LAK on r2SCAN geometries gives an In atom (bonded to 5 O; 3.45 Å from the defect) at interstitial H (charge -1; as H on metal; nearest metals Ga at 1.5 Å, Ga at 2.5 Å, Zn at 2.8 Å, Ga at 3.3 Å and Ga at 3.4 Å) in low-density non-crystalline InGaZnO4 (mass density 5.53 g/cm³) (remark: such values missed their lab check, which had only other elements; a learned potential made the glass; usually not the lowest form at this charge; includes a lasting rearrangement of the glass) a C_Q(¹¹⁵In) of 221 MHz.